Computed values

- MnV2 (I4/mmm, tetragonal): HSE06 K0 250 GPa
- VAg3SSe3 (R3m, rhombohedral): PBEsol K0 27 GPa
- ZnZr2ScN (P4/mmm, tetragonal): LDA K0 149 GPa
- CrSc2N3 (C2/m, monoclinic): r2SCAN K0 222 GPa
- Au2HfSr (P4/mmm, tetragonal): SevenNet-l3i5 (machine-learned potential) K0 84 GPa
- Cu4AlSn (F-43m): PET-MAD-S 1.6 (machine-learned potential) K0 112 GPa
- AgAu4 (I4/mmm, tetragonal): EAM (force field) K0 149 GPa
- Ga3InZn (Cm, monoclinic): PET-OMAD-S (machine-learned potential) K0 55 GPa
- CsRbZn2As2 (P-3m1): PBEsol K0 34 GPa
- Sr2Mg2SiGe (P4mm): PET-MAD-S 1.6 (machine-learned potential) K0 44 GPa
- Ga2SrB2N (I4/mmm, tetragonal): HSE06 K0 100 GPa
- SnSrSeO6 (P312, trigonal): PET-OMat-S (machine-learned potential) K0 92 GPa
- Ga6NP4As (P3m1, trigonal): GFN1-xTB (tight binding) K0 68 GPa
- CdHg2ZnS4 (R3m): PET-OMat-S (machine-learned potential) K0 54 GPa
- ordered LuTe0.5S0.5 (R3m, rhombohedral): HSE06 K0 85 GPa
- TiAg2CaS4 (I-4, tetragonal): MACE-MPA-0 (machine-learned potential) K0 45 GPa
- BaRu2SiP (I4mm): PBEsol K0 82 GPa
- ZnNiCoMn (F-43m, cubic): HSE06 (remark: doubtful) K0 108 GPa
- GaInZnTe2Se2 (C2, monoclinic): PBE0 K0 34 GPa
- InNi2Ta (Fm-3m, cubic): PET-OMat-S (machine-learned potential) K0 179 GPa
- Ni3O8 (R-3): PBEsol (remark: not the ground state) K0 154 GPa
- SnZr6Ag (P-6m2, hexagonal): PBEsol K0 109 GPa
- NiRh2Mo3 (P-6m2, hexagonal): HSEsol K0 297 GPa
- ZnSrAsI (R-3m, rhombohedral): rVV10 K0 27 GPa